Relaxed structures from a DFT study of the reaction CH3OH* → CH3O* + H* on Ir(111) precovered with 7.8 Cl per nm²

They can include metastable forms and reference structures, such as a clean host or a free molecule. Learned potentials proposed many of the starting structures, and made any amorphous part.

A slab (Cl8Ir96), relaxed in rev-vdW-DF2 with the first 64 atoms held:
104
Lattice="10.9144 0 0 -5.4572 9.4522 0 0 0 27.5" pbc="T T F"
Ir 1.364 0.788 6
Ir 4.093 0.788 6
Ir 6.822 0.788 6
Ir 9.55 0.788 6
Ir 0 3.151 6
Ir 2.729 3.151 6
Ir 5.457 3.151 6
Ir 8.186 3.151 6
Ir -1.364 5.514 6
Ir 1.364 5.514 6
Ir 4.093 5.514 6
Ir 6.822 5.514 6
Ir -2.729 7.877 6
Ir 0 7.877 6
Ir 2.729 7.877 6
Ir 5.457 7.877 6
Ir 0 0 8.228
Ir 2.729 0 8.228
Ir 5.457 0 8.228
Ir 8.186 0 8.228
Ir -1.364 2.363 8.228
Ir 1.364 2.363 8.228
Ir 4.093 2.363 8.228
Ir 6.822 2.363 8.228
Ir -2.729 4.726 8.228
Ir 0 4.726 8.228
Ir 2.729 4.726 8.228
Ir 5.457 4.726 8.228
Ir -4.093 7.089 8.228
Ir -1.364 7.089 8.228
Ir 1.364 7.089 8.228
Ir 4.093 7.089 8.228
Ir 0 1.575 10.456
Ir 2.729 1.575 10.456
Ir 5.457 1.575 10.456
Ir 8.186 1.575 10.456
Ir -1.364 3.938 10.456
Ir 1.364 3.938 10.456
Ir 4.093 3.938 10.456
Ir 6.822 3.938 10.456
Ir -2.729 6.301 10.456
Ir 0 6.301 10.456
Ir 2.729 6.301 10.456
Ir 5.457 6.301 10.456
Ir -4.093 8.665 10.456
Ir -1.364 8.665 10.456
Ir 1.364 8.665 10.456
Ir 4.093 8.665 10.456
Ir 1.364 0.788 12.684
Ir 4.093 0.788 12.684
Ir 6.822 0.788 12.684
Ir 9.55 0.788 12.684
Ir 0 3.151 12.684
Ir 2.729 3.151 12.684
Ir 5.457 3.151 12.684
Ir 8.186 3.151 12.684
Ir -1.364 5.514 12.684
Ir 1.364 5.514 12.684
Ir 4.093 5.514 12.684
Ir 6.822 5.514 12.684
Ir -2.729 7.877 12.684
Ir 0 7.877 12.684
Ir 2.729 7.877 12.684
Ir 5.457 7.877 12.684
Ir 2.734 0 14.859
Ir -1.352 2.362 14.881
Ir 1.373 2.36 14.934
Ir 4.097 2.363 14.943
Ir 6.818 2.361 14.873
Ir -2.723 4.737 14.88
Ir 0.001 4.733 14.938
Ir 5.455 4.715 14.944
Ir -1.359 7.081 14.948
Ir 6.818 7.085 14.877
Ir -0.005 9.43 14.891
Ir 2.731 9.444 14.911
Ir 5.46 9.444 14.874
Ir 2.747 4.738 14.954
Ir 1.374 7.079 14.973
Ir 4.093 7.085 14.963
Ir 8.202 1.573 17.007
Ir 6.826 3.919 17.045
Ir -4.082 8.667 17.01
Ir 0.028 1.573 17.103
Ir 2.719 1.576 17.093
Ir 5.474 1.55 17.075
Ir -1.323 3.94 17.077
Ir 1.365 3.922 17.081
Ir -2.741 6.314 17.084
Ir 5.479 6.307 17.099
Ir -1.393 8.662 17.064
Ir 1.356 8.663 17.098
Ir 4.126 8.676 17.093
Ir 4.107 3.911 17.161
Ir -0.009 6.284 17.16
Ir 2.746 6.311 17.176
Cl 8.219 3.265 18.997
Cl 2.971 0.177 19.088
Cl 6.322 0.423 19.13
Cl 10.256 0.415 19.146
Cl 6.796 6.397 19.139
Cl 4.248 3.653 19.448
Cl -0.303 6.216 19.45
Cl 2.942 6.647 19.441
